We ran r2SCAN meta-GGA on CsRb4CuSb2 (R-3m) and found that its energy of mixing from Cs5CuSb2 and Rb5CuSb2 in the R-3m structure is -9.026 meV/atom.